Task: estimate the r²SCAN-L result for Zr4Fe2Pd2Bi3Sb in C2 (remark: doubtful: it includes the strain energy of another functional's geometry).
Answer: formation energy -0.46 eV per atom

Task: estimate the HSE result for Ti2Mo2Se5Te3 in P3m1 (remark: doubtful: it includes the strain energy of another functional's geometry).
Answer: formation energy -0.75 eV per atom

Q: What does HSE give for intermetallic NbRh3Al2 in P4/mmm, No. 123?
A: The volume is 13.8 Å³ per atom.

Task: estimate the PET-MAD-S 1.6 (machine-learned potential) result for LiCuSi4P6 in Cm, No. 8.
Answer: transverse speed of sound in a polycrystal 3.965 km/s and elastic Debye temperature 498.0 K

Q: What does PET-OMat-S (machine-learned potential) give for intermetallic PdNi2AgSn2 in Cmmm, No. 65 (+0.8% equibiaxial strain in (100))?
A: The energy relative to the unstrained cell is 1.015 meV/atom and the mean in-plane stress, positive in tension is 1.112 GPa.

Task: estimate the DD-RSH-CAM result for TeSe2 in C2, No. 5.
Answer: theoretical band gap 1.04 eV

Q: What does r²SCAN-L give for SnSb2S2Te2 in R3m, No. 160 (remark: doubtful: the gap is so narrow that the bands may be crossed or inverted)?
A: The theoretical band gap is 0.08 eV.

Task: estimate the GGA-PBEsol result for In2GaTe3 (indium gallium telluride) in P-3m1, No. 164 (-1% equibiaxial strain in (0001)).
Answer: mean in-plane stress, positive in tension -0.623 GPa

Task: estimate the PET-OMat-S (machine-learned potential) result for intermetallic W3Sn in Pm-3n, No. 223 (remark: without LO-TO splitting).
Answer: highest zone-center phonon 208 cm⁻¹

Q: What does GGA-PBEsol give for Na2Li2ZrO4 (sodium lithium zirconium oxide) in C2/m, No. 12?
A: The volume is 12.0 Å³ per atom.

Q: What does MACE-MPA-0 (machine-learned potential) give for YGe3 (yttrium germanide) in Cmcm, No. 63 (+2.4% equibiaxial strain in (010))?
A: The energy relative to the unstrained cell is 10.60 meV/atom and the mean in-plane stress, positive in tension is 3.230 GPa.

Task: estimate the r²SCAN result for YScIrNi in F-43m.
Answer: electron-phonon coupling constant λ 0.211 and electrons' mean free path at 300 K 13.25 nm

Q: What does GGA-PBEsol give for V4C2PS in P-6m2, No. 187 (remark: without LO-TO splitting)?
A: The highest zone-center phonon is 674 cm⁻¹.

Task: estimate the WC result for intermetallic Cr2CoAl3 in P4/mmm, No. 123 (remark: not the ground state).
Answer: density of states within about 0.2 eV of the Fermi level 0.523 states/eV per atom, spin polarisation near the Fermi level -22.77 % and largest spin moment on one atom 2.274 μB

Task: estimate the r²SCAN result for SrCaFe4Ge4 (strontium calcium iron germanide) in Cmmm, No. 65.
Answer: density of states within about 0.2 eV of the Fermi level 0.431 states/eV per atom, spin polarisation near the Fermi level 5.23 % and largest spin moment on one atom 2.807 μB

Task: estimate the PET-OMat-S (machine-learned potential) result for CaLa2AgAl3Ge2 in Amm2.
Answer: formation energy -0.58 eV per atom

Q: What does SCAN give for BaAu2SnTe4 (barium gold tin telluride) in I222, No. 23?
A: The volume is 35.0 Å³ per atom.

Task: estimate the TPSS result for SrYAg2 in P4/mmm (remark: doubtful: the average over energy may be far from the value at the Fermi level itself, and can even change the other way).
Answer: density of states within about 0.2 eV of the Fermi level 0.796 states/eV per atom

Task: estimate the HSE result for GeO in Imm2 (at 2 GPa).
Answer: theoretical band gap 2.80 eV

Q: What does LDA give for L10 TaIr (remark: without LO-TO splitting)?
A: The highest zone-center phonon is 183 cm⁻¹.

Q: What does HSE give for AuGeAs2 in C2/m, No. 12 (+3% biaxial strain parallel to (100), zero out-of-plane strain)?
A: The theoretical band gap is 0.00 eV.

Q: What does SCAN0 give for Sc3AlN4 (scandium aluminum nitride) in Cmmm, No. 65?
A: The volume is 10.6 Å³ per atom.

Task: estimate the optPBE-vdW result for AgBi3S6 in P-1 (+1.6% uniaxial strain along [010], other dimensions held).
Answer: theoretical band gap 0.00 eV

Task: estimate the r²SCAN-L result for intermetallic Hf2InGa in P4/mmm, No. 123.
Answer: density of states within about 0.2 eV of the Fermi level 0.648 states/eV per atom

Task: estimate the MVS result for Al3NPAs in Imm2, No. 44 (+1% strain along the [010] axis, no transverse cell relaxation).
Answer: theoretical smallest direct gap 1.225 eV

Task: estimate the HSE12 result for Mg2PbSiSb4 in I-4 (+1.6% biaxial strain in the (001) plane).
Answer: theoretical smallest direct gap 0.993 eV, energy relative to the unstrained cell 2.749 meV/atom and mean in-plane stress, positive in tension 0.833 GPa

Q: What does HSE give for ZnSiAs2 in R3m, No. 160?
A: The lowest optical phonon at the zone centre (negative if imaginary) is 66.70 cm⁻¹.

Task: estimate the optB86b-vdW result for B19 TiNi in Pmma.
Answer: density of states within about 0.2 eV of the Fermi level 1.093 states/eV per atom and mean Fermi velocity 2.687 10⁵ m/s

Q: What does HSE give for Sc3PS2 in Immm, No. 71?
A: The formation energy is -1.98 eV per atom.

Q: What does LDA give for Mg4ZnO5 (magnesium zinc oxide) in I4/m, No. 87 (+1.5% equibiaxial strain in (100))?
A: The energy relative to the unstrained cell is 4.424 meV/atom and the mean in-plane stress, positive in tension is 4.985 GPa.

Q: What does GGA-PBEsol give for Cd2Hg2STe3 in Pmm2, No. 25?
A: The shear modulus (Hill average) is 13.81 GPa, the Young's modulus (Hill average) is 37.60 GPa, the Poisson's ratio (Hill average) is 0.361, the longitudinal speed of sound in a polycrystal is 3.061 km/s, the transverse speed of sound in a polycrystal is 1.426 km/s and the elastic Debye temperature is 150.9 K.

Task: estimate the LDA result for intermetallic Pd2InMg in Fm-3m, No. 225.
Answer: formation energy -0.70 eV per atom